We ran SCAN on cubic Sr2NiWO6 in Fm-3m and found that its magnetic moment per atom is 0.20 μB per atom. When LaPd2Pt3 in Cmmm is calculated with PBEsol, the average distance from Pt to its 6 nearest neighbors is 2.676 Å. We ran PET-OMat-S+D3(BJ) (machine-learned potential) on a substitutional Cl impurity at the Se site in Ga2TeSe in R3m (ε_biaxial = -1.2%, strain plane (0001) in the ordered-cell basis, doping level 1/7) and found that its ΔE_sub is -0.09 eV. We ran PBEsol on the (100) surface of IrCoGe2 in P21 (film thickness 14.2 Å) and found that its calculated Eg is 0.00 eV. When the (11-20) surface of MgZnTe2 in P3m1 (8.8 Å film) is calculated with WC (remark: doubtful: it includes the strain energy of another functional's geometry), the E_surf is 0.33 J m-2. We ran PBEsol on the (110) surface of Ta2O5 in Cmmm (film thickness 7.3 Å) and found that its E_surf is 0.66 J m-2. When Nb3W3C5 in Cm is calculated with LAK, the density of electronic states g(E) within roughly 0.4 eV on either side of the Fermi level is 0.380 states/eV per atom. We ran r2SCAN on the (11-20) surface of PtCoO2 in R-3m (film thickness 7.0 Å) and found that its E_vac − EF is 4.58 eV. We ran PBEsol on a substitutional Si impurity at the Nb site in NbZrO4 in P-4m2 (doped at 1 in 4, biaxially strained by -2.4% in the (001) plane) and found that its unit-cell edge length a is 3.473 Å, its unit cell dimension c is 5.092 Å, its average distance from the dopant site to its 8 nearest neighbors is 2.140 Å and its volumetric strain based on volume per atom is -0.755 %. We ran LDA (VWN) on a (001) film of AgCl (approx. thickness 11 Å, Na instead of the outermost Ag) and found that its calculated Eg is 1.57 eV. When the (110) surface of chalcopyrite BeSnP2 (film thickness 9.5 Å) is calculated with PBEsol, the electron affinity is 4.86 eV. When a sheet of Ga2SeS in R3m (2-layer) is calculated with rev-vdW-DF2 (remark: doubtful), the IP is 5.52 eV. When a substitutional Hf impurity at the Ta site in ScTaO4 in Cmmm (-3% biaxial strain in the (100) plane ({110} in the parent tetragonal cell), 1/4 doping) is calculated with PBE (remark: doubtful: it includes the strain energy of another functional's geometry), the ΔE_sub is 0.79 eV. When the (11-20) surface of R8 Sn (H-passivated thin film, t = 18.3 Å) is calculated with r2SCAN (remark: doubtful), the E_vac − EF is 4.31 eV. When a neutral Nb vacancy in Nb2CO in R-3m (28-atom cell) is calculated with LDA, the density of electronic states g(E) within roughly 0.4 eV on either side of the Fermi level is 0.316 states/eV per atom. We ran PBEsol on the neutral Al vacancy in ScZnAlO4 in R3m (28-atom supercell, elemental reference states) and found that its formation enthalpy is 11.41 eV.